gallium zinc oxide (amorphous, 5 Ga per 1 Zn), O atom (bonded to 3 Ga; 3.10 Å from the defect) at interstitial H (charge +1; as a hydroxyl; nearest metals Ga at 2.5 Å, Ga at 2.6 Å, Ga at 3.1 Å, Ga at 3.4 Å and Ga at 3.5 Å); LAK on r2SCAN geometries (remark: such values missed their lab check; a learned potential made the glass); quadrupole coupling C_Q of ¹⁷O: 6.06 MHz
indium gallium oxide (amorphous, 1 In per 1 Ga), O atom (of a hydroxyl; neighbours Ga at 1.92 Å (which has 4 O), In at 2.17 Å (5 O); H at 0.974 Å; 0.97 Å from the defect) at interstitial H (charge -1; as a hydroxyl; nearest metals Ga at 2.4 Å, In at 2.7 Å, In at 2.8 Å, Ga at 3.0 Å and Ga at 3.1 Å); HSE06 on r2SCAN geometries (remark: such values missed their lab check; a learned potential made the glass; it may ionize in a larger cell; metals trap two of the electrons, and in HSE06 such forms are almost never as stable as charge +1; the sign means little, as η is near 1); quadrupole coupling C_Q of ¹⁷O: -6.87 MHz; field-gradient asymmetry η: 0.91
amorphous Ga-Zn oxide (Ga:Zn = 2:1), O atom (bonded to 2 Ga and 1 Zn; 3.37 Å from the defect) at interstitial H (charge -1; as a hydroxyl; nearest metals Ga at 2.5 Å, Zn at 2.6 Å, Ga at 2.7 Å, Zn at 2.7 Å and Zn at 2.9 Å); r2SCAN (remark: such values missed their lab check; a learned potential made the glass; metals trap two of the electrons; includes a lasting rearrangement of the glass); quadrupole coupling C_Q of ¹⁷O: 4.39 MHz; field-gradient asymmetry η: 0.53
amorphous indium gallium zinc oxide with an atomic ratio of In:Ga:Zn = 2:1:3, O atom (bonded to 3 In and 1 Ga; 2.84 Å from the defect) at an O vacancy holding two H (charge 0; as two H on metals; the missing O was bonded to 1 Ga and 3 Zn; nearest metals Zn at 1.9 Å, Zn at 2.0 Å, Zn at 2.5 Å, Ga at 3.2 Å and Zn at 3.3 Å); HSE06 on r2SCAN geometries (remark: such values missed their lab check; a learned potential made the glass; the sign means little, as η is near 1); quadrupole coupling C_Q of ¹⁷O: 3.31 MHz
am-Ga₂O₃, O atom (bonded to 3 Ga at 1.81 to 2.09 Å), quenched sample no. 8, free of defects; r2SCAN with semicore states (remark: such values missed their lab check; a learned potential made the glass); quadrupole coupling C_Q of ¹⁷O: -5.52 MHz
amorphous indium gallium zinc oxide with an atomic ratio of In:Ga:Zn = 1:4:1, O atom (bonded to 1 In and 2 Ga; 2.75 Å from the defect) at an O vacancy (charge +2; the missing O was bonded to 1 In, 2 Ga and 1 Zn; nearest metals In at 2.4 Å, Ga at 2.5 Å, Zn at 2.7 Å, Ga at 2.8 Å and Zn at 3.2 Å); LAK on r2SCAN geometries (remark: such values missed their lab check; a learned potential made the glass; includes a lasting rearrangement of the glass; the sign means little, as η is near 1); quadrupole coupling C_Q of ¹⁷O: 4.50 MHz
amorphous indium gallium zinc oxide with an atomic ratio of In:Ga:Zn = 5:1:3, O atom (bonded to 2 In and 1 Zn at 1.91 to 2.02 Å), quenched sample no. 5, free of defects; r2SCAN with semicore states (remark: such values missed their lab check; a learned potential made the glass); quadrupole coupling C_Q of ¹⁷O: 5.70 MHz
gallium zinc oxide (amorphous, 1 Ga per 2 Zn), O atom (bonded to 2 Ga and 1 Zn; 3.05 Å from the defect) at interstitial H (charge +1; as a hydroxyl; nearest metals Ga at 2.3 Å, Zn at 2.4 Å, Ga at 2.4 Å, Ga at 2.6 Å and Zn at 2.7 Å); LAK on r2SCAN geometries (remark: such values missed their lab check; a learned potential made the glass; the sign means little, as η is near 1); quadrupole coupling C_Q of ¹⁷O: -4.77 MHz
amorphous In-Zn oxide (In:Zn = 1:2), O atom (bonded to 4 In; 2.62 Å from the defect) at an O vacancy (charge +2; the missing O was bonded to 2 In and 2 Zn; nearest metals In at 2.4 Å, In at 2.4 Å, Zn at 2.5 Å, Zn at 2.5 Å and Zn at 2.8 Å); LAK on r2SCAN geometries (remark: such values missed their lab check; a learned potential made the glass; includes a lasting rearrangement of the glass); quadrupole coupling C_Q of ¹⁷O: 2.23 MHz
low-density a-InGaZnO₄ (ρ = 5.53 g/cm³), O atom (bonded to 3 In; 3.17 Å from the defect) at an O vacancy with one H 2.7 Å away (charge -1; as H on metal; the missing O was bonded to 2 In and 1 Zn; the metals nearest to the vacant site are Zn at 1.7 Å, In at 1.7 Å, In at 2.3 Å, Zn at 3.2 Å and In at 3.3 Å); r2SCAN (remark: such values missed their lab check; a learned potential made the glass; metals trap two of the electrons, and in HSE06 such forms are almost never as stable as charge +1); quadrupole coupling C_Q of ¹⁷O: 3.91 MHz; field-gradient asymmetry η: 0.79
amorphous indium gallium zinc oxide with an atomic ratio of In:Ga:Zn = 2:1:2, O atom (bonded to 1 In and 3 Zn; 3.85 Å from the defect) at interstitial H (charge +1; as a hydroxyl; nearest metals Zn at 2.3 Å, Ga at 2.5 Å, Zn at 2.5 Å, In at 2.7 Å and Ga at 2.9 Å); LAK on r2SCAN geometries (remark: such values missed their lab check; a learned potential made the glass); quadrupole coupling C_Q of ¹⁷O: 1.82 MHz
amorphous indium gallium zinc oxide with an atomic ratio of In:Ga:Zn = 3:2:1, O atom (bonded to 2 In and 1 Ga; 2.77 Å from the defect) at an O vacancy (charge +2; the missing O was bonded to 1 In and 2 Ga; nearest metals Ga at 1.7 Å, In at 2.3 Å, Ga at 2.9 Å, Ga at 3.0 Å and In at 3.5 Å); r2SCAN (remark: such values missed their lab check; a learned potential made the glass; the sign means little, as η is near 1); quadrupole coupling C_Q of ¹⁷O: -3.05 MHz; field-gradient asymmetry η: 0.94
amorphous indium gallium zinc oxide with an atomic ratio of In:Ga:Zn = 2:3:1, O atom (bonded to 2 In and 1 Ga; 3.51 Å from the defect) at an O vacancy (charge +2; the missing O was bonded to 1 In, 1 Ga and 1 Zn; nearest metals Zn at 1.7 Å, Ga at 1.9 Å, In at 2.3 Å, Ga at 3.5 Å and Ga at 3.8 Å); HSE06 on r2SCAN geometries (remark: such values missed their lab check; a learned potential made the glass); quadrupole coupling C_Q of ¹⁷O: 5.11 MHz
indium zinc oxide (amorphous, 1 In per 1 Zn), O atom (bonded to 3 In and 2 Zn; 3.30 Å from the defect) at an O vacancy holding two H (charge +2; as one H on metal and a hydroxyl; the missing O was bonded to 3 In; nearest metals In at 1.9 Å, In at 2.3 Å, In at 2.7 Å, Zn at 3.3 Å and Zn at 3.4 Å); HSE06 on r2SCAN geometries (remark: such values missed their lab check; a learned potential made the glass; includes a lasting rearrangement of the glass; the sign means little, as η is near 1); quadrupole coupling C_Q of ¹⁷O: 0.87 MHz
amorphous indium gallium zinc oxide with an atomic ratio of In:Ga:Zn = 1:1:2, O atom (bonded to 1 In, 1 Ga and 2 Zn at 1.87 to 2.18 Å), quenched sample no. 7, free of defects; r2SCAN with semicore states (remark: such values missed their lab check; a learned potential made the glass); quadrupole coupling C_Q of ¹⁷O: -3.05 MHz
indium gallium oxide (amorphous, 2 In per 1 Ga), O atom (bonded to 4 In; 3.30 Å from the defect) at interstitial H (charge -1; as H on metal; nearest metals In at 1.9 Å, In at 1.9 Å, Ga at 2.6 Å, In at 3.2 Å and Ga at 3.3 Å); LAK on r2SCAN geometries (remark: such values missed their lab check; a learned potential made the glass; usually not the lowest form at this charge; includes a lasting rearrangement of the glass; the sign means little, as η is near 1); quadrupole coupling C_Q of ¹⁷O: -2.30 MHz
amorphous indium gallium zinc oxide with an atomic ratio of In:Ga:Zn = 1:1:4, O atom (bonded to 1 In and 3 Zn; 2.73 Å from the defect) at interstitial H (charge -1; as H on metal; nearest metals Zn at 1.6 Å, Zn at 1.8 Å, Zn at 2.7 Å, Zn at 3.0 Å and Ga at 3.1 Å); LAK on r2SCAN geometries (remark: such values missed their lab check; a learned potential made the glass; usually not the lowest form at this charge); quadrupole coupling C_Q of ¹⁷O: 2.52 MHz
amorphous indium gallium zinc oxide with an atomic ratio of In:Ga:Zn = 3:1:1, O atom (bonded to 2 In and 1 Zn at 1.93 to 2.08 Å), quenched sample no. 7, free of defects; r2SCAN with semicore states (remark: such values missed their lab check; a learned potential made the glass); quadrupole coupling C_Q of ¹⁷O: 4.69 MHz
indium zinc oxide (amorphous, 2 In per 1 Zn), O atom (bonded to 1 In and 2 Zn at 1.90 to 2.19 Å), quenched sample no. 7, free of defects; LAK on r2SCAN geometries (remark: such values missed their lab check; a learned potential made the glass); quadrupole coupling C_Q of ¹⁷O: -1.86 MHz
indium zinc oxide (amorphous, 1 In per 5 Zn), O atom (bonded to 1 In and 3 Zn; 2.42 Å from the defect) at an O vacancy (charge +2; the missing O was bonded to 1 In and 3 Zn; nearest metals Zn at 2.0 Å, Zn at 2.2 Å, Zn at 2.5 Å, In at 2.6 Å and In at 3.3 Å); HSE06 on r2SCAN geometries (remark: such values missed their lab check; a learned potential made the glass); quadrupole coupling C_Q of ¹⁷O: -1.89 MHz
am-In₂O₃, O atom (bonded to 3 In; 3.96 Å from the defect) at interstitial H (charge -1; as H on metal; nearest metals In at 1.9 Å, In at 2.7 Å, In at 2.9 Å, In at 3.1 Å and In at 3.2 Å); HSE06 on r2SCAN geometries (remark: such values missed their lab check; a learned potential made the glass; usually not the lowest form at this charge); quadrupole coupling C_Q of ¹⁷O: 5.11 MHz
gallium zinc oxide (amorphous, 1 Ga per 1 Zn), O atom (of a hydroxyl; neighbours Ga at 1.83 Å (which has 4 O), Ga at 1.92 Å (5 O); H at 1.013 Å; 1.01 Å from the defect) at interstitial H (charge +1; as a hydroxyl; nearest metals Zn at 2.5 Å, Ga at 2.5 Å, Ga at 2.5 Å, Ga at 2.6 Å and Zn at 2.8 Å); HSE06 on r2SCAN geometries (remark: such values missed their lab check; a learned potential made the glass; includes a lasting rearrangement of the glass); quadrupole coupling C_Q of ¹⁷O: 7.56 MHz; field-gradient asymmetry η: 0.33
amorphous indium gallium zinc oxide with an atomic ratio of In:Ga:Zn = 2:1:1, O atom (bonded to 2 In and 2 Zn; 2.47 Å from the defect) at an O vacancy with one H 2.6 Å away (charge -1; as H on metal; the missing O was bonded to 1 In, 1 Ga and 2 Zn; the metals nearest to the vacant site are Ga at 1.6 Å, In at 1.7 Å, Zn at 2.2 Å, Zn at 2.3 Å and Zn at 3.6 Å); LAK on r2SCAN geometries (remark: such values missed their lab check; a learned potential made the glass; metals trap two of the electrons, and in HSE06 such forms are almost never as stable as charge +1); quadrupole coupling C_Q of ¹⁷O: 1.67 MHz
amorphous Ga-Zn oxide (Ga:Zn = 1:5), O atom (bonded to 1 Ga and 3 Zn at 1.87 to 2.04 Å), defect-free, quenched sample 7; r2SCAN with semicore states (remark: such values missed their lab check; a learned potential made the glass; the sign means little, as η is near 1); quadrupole coupling C_Q of ¹⁷O: -1.68 MHz
amorphous indium gallium zinc oxide with an atomic ratio of In:Ga:Zn = 1:2:1, O atom (of a hydroxyl; neighbours Zn at 1.93 Å (which has 6 O), Zn at 2.02 Å (5 O); H at 0.967 Å; 0.97 Å from the defect) at interstitial H (charge -1; as a hydroxyl; nearest metals Zn at 2.3 Å, Zn at 2.4 Å, Zn at 2.6 Å, Ga at 2.8 Å and Ga at 3.5 Å); HSE06 on r2SCAN geometries (remark: such values missed their lab check; a learned potential made the glass; metals trap two of the electrons, and in HSE06 such forms are almost never as stable as charge +1; includes a lasting rearrangement of the glass); quadrupole coupling C_Q of ¹⁷O: -7.54 MHz; field-gradient asymmetry η: 0.73
amorphous In-Zn oxide (In:Zn = 5:1), O atom (bonded to 2 In and 2 Zn; 2.48 Å from the defect) at interstitial H (charge -1; as H on metal; nearest metals In at 1.9 Å, In at 2.0 Å, In at 2.9 Å, Zn at 3.1 Å and Zn at 3.4 Å); r2SCAN (remark: such values missed their lab check; a learned potential made the glass; usually not the lowest form at this charge); quadrupole coupling C_Q of ¹⁷O: 2.58 MHz; field-gradient asymmetry η: 0.57
indium zinc oxide (amorphous, 1 In per 3 Zn), O atom (bonded to 1 In and 3 Zn; 3.80 Å from the defect) at an O vacancy (charge 0; the missing O was bonded to 2 In and 1 Zn; nearest metals In at 2.0 Å, In at 2.1 Å, Zn at 2.6 Å, Zn at 2.8 Å and Zn at 3.4 Å); LAK on r2SCAN geometries (remark: such values missed their lab check; a learned potential made the glass; it may ionize in a larger cell); quadrupole coupling C_Q of ¹⁷O: 2.84 MHz
amorphous indium gallium zinc oxide with an atomic ratio of In:Ga:Zn = 1:3:2, O atom (bonded to 1 In and 2 Ga; to 1 In, 2 Ga and 1 Zn without the defect; 2.48 Å from the defect) at an O vacancy holding one H (charge -1; as H on metal; the missing O was bonded to 2 Ga and 2 Zn; nearest metals Ga at 1.8 Å, Zn at 2.2 Å, Ga at 2.4 Å, Zn at 3.3 Å and Ga at 3.6 Å); r2SCAN (remark: such values missed their lab check; a learned potential made the glass; metals trap two of the electrons, and in HSE06 such forms are almost never as stable as charge +1); quadrupole coupling C_Q of ¹⁷O: 4.91 MHz; field-gradient asymmetry η: 0.83
indium gallium oxide (amorphous, 3 In per 1 Ga), O atom (bonded to 1 In and 2 Ga; 3.08 Å from the defect) at interstitial H (charge -1; as H on metal; nearest metals In at 1.9 Å, In at 2.0 Å, Ga at 2.7 Å, In at 3.2 Å and In at 3.2 Å); r2SCAN (remark: such values missed their lab check; a learned potential made the glass; usually not the lowest form at this charge; includes a lasting rearrangement of the glass; the sign means little, as η is near 1); quadrupole coupling C_Q of ¹⁷O: -4.49 MHz; field-gradient asymmetry η: 0.90
amorphous In-Ga-Zn oxide (In:Ga:Zn = 1:3:6), O atom (bonded to 1 Ga and 3 Zn; 3.00 Å from the defect) at an O vacancy holding one H (charge +1; as H on metal; the missing O was bonded to 1 Ga and 2 Zn; nearest metals Zn at 1.8 Å, Ga at 1.8 Å, Ga at 2.8 Å, Zn at 2.9 Å and Zn at 3.4 Å); r2SCAN (remark: such values missed their lab check; a learned potential made the glass; the sign means little, as η is near 1); quadrupole coupling C_Q of ¹⁷O: -3.15 MHz; field-gradient asymmetry η: 0.94
indium gallium oxide (amorphous, 1 In per 5 Ga), O atom (bonded to 2 In and 1 Ga; 2.98 Å from the defect) at an O vacancy (charge 0; the missing O was bonded to 1 In and 2 Ga; nearest metals Ga at 1.3 Å, Ga at 1.4 Å, In at 2.6 Å, Ga at 3.3 Å and In at 3.7 Å); r2SCAN (remark: such values missed their lab check; a learned potential made the glass); quadrupole coupling C_Q of ¹⁷O: 4.78 MHz; field-gradient asymmetry η: 0.52
indium gallium oxide (amorphous, 1 In per 2 Ga), O atom (bonded to 2 In and 2 Ga; 2.89 Å from the defect) at an O vacancy (charge 0; the missing O was bonded to 2 Ga; nearest metals Ga at 1.6 Å, Ga at 1.7 Å, Ga at 2.6 Å, In at 3.3 Å and In at 3.5 Å); LAK on r2SCAN geometries (remark: such values missed their lab check; a learned potential made the glass); quadrupole coupling C_Q of ¹⁷O: -2.90 MHz